Calculated properties

Within PBEsol, SrIrCoB2 (space group I-4m2, #119) is found to have a bulk modulus of 105 GPa.
Ga2ScAl3N4P2 (space group Cm, #8) was studied in PET-OMAD-S (machine-learned potential), where its bulk modulus equals 124 GPa.
Within HSE06, Ba4AgZn (space group P4/mmm, #123) is found to have a bulk modulus of 14 GPa.
Within PBEsol, TiNbGaC (space group P-6m2, #187) is found to have a bulk modulus of 175 GPa.
Within PET-OMat-S (machine-learned potential), LiScPdGe (space group F-43m, #216) is found to have a bulk modulus of 100 GPa.
Within PBEsol, CaPt3Al2 (space group P6/mmm) is found to have a bulk modulus of 148 GPa.
Within PBEsol, HfZrCN (space group I-4m2, #119) is found to have a bulk modulus of 261 GPa.
LaYAgCu (space group F-43m, #216) was studied in PBEsol, where its bulk modulus equals 67 GPa.
Within PBEsol, MgY2Ni (space group P4/mmm) is found to have a bulk modulus of 56 GPa.
Within LDA, HfZr3S8 (space group R-3m, #166) is found to have a bulk modulus of 41 GPa.
Within PBEsol, LaNiAl4Ge2 (space group R-3m, #166) is found to have a bulk modulus of 90 GPa.
BeZnS2 (space group Cm, #8) was studied in PBEsol, where its bulk modulus equals 87 GPa.
Within PET-OMat-S (machine-learned potential), Hf5Bi4 (space group I4/m, #87) is found to have a bulk modulus of 61 GPa.
Ti6RuFe (space group I4/mmm, #139) was studied in PBEsol, where its bulk modulus equals 151 GPa.
Within r2SCAN, AgAlSiTe2Se2 (space group C2, #5) is found to have a bulk modulus of 34 GPa.
ScAlN2 (space group P-4m2, #115) was studied in PBEsol, where its bulk modulus equals 169 GPa.